Computed values

Within r2SCAN meta-GGA, RuNb3S6 in P6322 is found to have a mean spins with what they induce (Ru) of 0.40 μB.
Within r²SCAN + spin-orbit coupling, FeNiGe4 in I4/mcm, No. 140 is found to have an orbital moments (spins along c, Fe) of 0.046 μB and an orbital moments (spins along a, Fe) of 0.041 μB.
A chlorine substitutional on oxygen (Cl(O)) in TiSnO4 in I4_1md, No. 109 (site 8b at 0 0.2 0.24, in the growth that favours it most) was studied in r²SCAN with HSE06 band edges (remark: further charges may be stable), where its formation energy with Fermi level in mid gap equals 1.07 eV.
Within r²SCAN shifted to the HSE06 gap, RbAgRhF6 in P312, No. 149 is found to have a refractive index at 589 nm of 1.34.
Within r²SCAN + spin-orbit coupling, NiPS in Pmn21 is found to have an orbital moments (spins along c, Ni) of 0.030 μB and an orbital moments (spins along a, Ni) of 0.029 μB.
orthorhombic Ag3Sn (100) covered by monoclinic Ni3Sn4 (100) was studied in r²SCAN+rVV10 (remark: the work of separation and contact potential missed their lab checks), where its work of separation equals 1.66 J/m² and its contact potential equals -0.04 eV.
Within r²SCAN with HSE06 band edges, a chlorine substitutional on oxygen (Cl(O)) in pseudowollastonite-type BaGeO3 (site 8f at 0.22 0.41 0.39, in the growth that favours it most) is found to have a formation energy with Fermi level in mid gap of 1.14 eV.
Within r2SCAN meta-GGA, CuRuO(AsO4) in P-1, No. 2 is found to have an electrons per atom (filled shells, As 4p) of 1.2, a band centre from the valence band top (filled shells, As 4p) of -7.36 eV, an electrons per atom (filled shells, O 2p) of 4.9 and a band centre from the valence band top (filled shells, O 2p) of -5.21 eV.
Within r²SCAN+U shifted to the HSE06 gap, potassium red bronze (KMo3O9) is found to have a direct absorption at 589 nm of 10 per μm.
HfCrMn in Imma, No. 74 was studied in r²SCAN + spin-orbit coupling, where its orbital moments (spins along a, Hf) equals 0.011 μB, its orbital moments (spins along a, Mn) equals -0.006 μB, its orbital moments (spins along c, Hf) equals -0.003 μB and its orbital moments (spins along c, Mn) equals -0.005 μB.
Within HSE06 + spin-orbit coupling, Ba2TeSe in Pmmn is found to have a undoped conductivity over relaxation time (900 K) of 1.2e-05 ×10¹⁸ per Ω m s.
Within r2SCAN meta-GGA, Ca3Au in Cmcm, No. 63 is found to have a field gradient Vzz (Au) of 10.8 ×10²¹ V/m², a field gradient's asymmetry (Au) of 0.27, a quadrupole coupling size (Au) of 142 MHz and a highest NQR line (Au) of 72.1 MHz.
Within r²SCAN+rVV10, Rb2AgHgCl6 in P21/c is found to have a field gradient Vzz (Hg) of -34.6 ×10²¹ V/m², a field gradient's asymmetry (Hg) of 0.07, a quadrupole coupling size (Hg) of 323 MHz and a highest NQR line (Hg) of 162 MHz.
A cadmium substitutional on silver (Cd(Ag)) in Ag2CO3 in P2_1/m, No. 11 (in equilibrium with the phases into which the crystal would decompose) was studied in r²SCAN with HSE06 band edges, where its formation energy with Fermi level at valence band top (charge +1) equals 0.41 eV.
TlAg2AuF8 in P-1, No. 2 was studied in r2SCAN meta-GGA, where its field gradient Vzz (Au) equals -11.7 ×10²¹ V/m² and its field gradient's asymmetry (Au) equals 0.26.
Sr5O(PO4)3 in P63/m (at 300 K) was studied in r2SCAN meta-GGA, where its lattice thermal conductivity (a) equals 1.2 W/(m K), its lattice thermal conductivity (b) equals 1.2 W/(m K) and its lattice thermal conductivity (c) equals 1.3 W/(m K).
Within r²SCAN with HSE06 band edges, interstitial H in MgZn4O5 in P3m1 (in the growth that favours it most) is found to have a formation energy with Fermi level in mid gap of 0.64 eV.
Within r²SCAN with HSE06 band edges, Mn on Cu's site in CuHg2BS4 in I-4 (in the growth that favours it most) (remark: further charges may be stable) is found to have a formation energy with Fermi level at valence band top (charge +1) of -0.36 eV.
Within r2SCAN meta-GGA, the 197Au Mössbauer spectrum of LaAuZnGe2 in I-4m2 is found to have a quadrupole splitting (Au) of -0.97 mm/s, a field gradient Vzz (Au) of -9.18 ×10²¹ V/m² and a field gradient's asymmetry (Au) of 0.00.
LiSr3Be3(BO3)3F4 in R3m, No. 160 was studied in r2SCAN meta-GGA, where its rms displacement at 298 K (B, c) equals 0.087 Å, its rms displacement at 298 K (B, perpendicular to c) equals 0.082 Å, its rms displacement at 298 K (O, c) equals 0.113 Å, its rms displacement at 298 K (O, perpendicular to c) equals 0.089 Å, its rms displacement at 298 K (F, c) equals 0.113 Å and its rms displacement at 298 K (F, perpendicular to c) equals 0.099 Å.
Sr2Rh3PtSn4 in P-4m2, No. 115 was studied in r2SCAN meta-GGA, where its field gradient Vzz (Pt) equals 12.2 ×10²¹ V/m² and its field gradient's asymmetry (Pt) equals 0.00.
a tetragonal Bi2O2Te (112)/monoclinic Bi2O3 (010) heterostructure was studied in r²SCAN+rVV10 with HSE06 band edges (remark: this method missed its lab check), where its conduction offset (film less substrate) equals -1.08 eV.
Within HSE06 hybrid DFT, an antimony monovacancy (V(Sb)) in Ga2AlSb3 in I-4m2, No. 119 (site 2c at 0 0.5 0.25) (remark: further charges may be stable) is found to have a transition level above valence band (+1/-1) of 0.47 eV and a transition level below conduction band (+1/-1) of 0.71 eV.
Within r2SCAN meta-GGA, CaMgPtIn in Cmc2_1, No. 36 is found to have a field gradient Vzz (Pt) of 21.4 ×10²¹ V/m² and a field gradient's asymmetry (Pt) of 0.65.
Within r²SCAN+rVV10 with HSE06 band edges, a trigonal CaMg2N2 (0001)/orthorhombic SnS (100) heterostructure (remark: this method missed its lab check) is found to have a valence offset (film less substrate) of -0.23 eV.
Within r²SCAN + spin-orbit coupling, MnNi15Sn4 in P4/mmm, No. 123 is found to have an orbital moments (spins along c, Mn) of 0.014 μB and an orbital moments (spins along a, Mn) of 0.016 μB.
RhPd15Cu4 in P4/mmm, No. 123 was studied in r²SCAN + spin-orbit coupling, where its magnetic anisotropy constant equals -0.14 MJ/m³ and its magnetic anisotropy energy equals -0.25 meV per magnetic atom.
A statistically disordered mixed crystal of MnCaSiO4 in Pnma, No. 62 was studied in r²SCAN+U, where its net spin moment equals 0.00 μB/atom.
Within r2SCAN meta-GGA, the 193Ir Mössbauer effect in Ba2RhIrIn4 in Amm2, No. 38 is found to have a quadrupole splitting (Ir) of 3.40 mm/s, a field gradient Vzz (Ir) of 22.0 ×10²¹ V/m² and a field gradient's asymmetry (Ir) of 0.15.
MoNi5Pt6 in Immm, No. 71 was studied in r²SCAN + spin-orbit coupling, where its orbital moments (spins along c, Mo) equals -0.008 μB.
The 193Ir Mössbauer effect in LaTiNbIr2 in I-4m2, No. 119 was studied in r2SCAN meta-GGA, where its quadrupole splitting (Ir) equals -3.90 mm/s, its field gradient Vzz (Ir) equals -25.2 ×10²¹ V/m² and its field gradient's asymmetry (Ir) equals 0.15.
Cs3TiTe3 in C2/m, No. 12 was studied in r2SCAN meta-GGA (remark: The state that began with all its spins parallel has moments of quite other sizes, and lies 26 meV per spin above this order in r2SCAN+rVV10, which is far less than in the model. So its spins don't follow the model, and none of these values can be relied on), where its mean spins by Hirshfeld partitioning (Ti) equals 0.50 μB.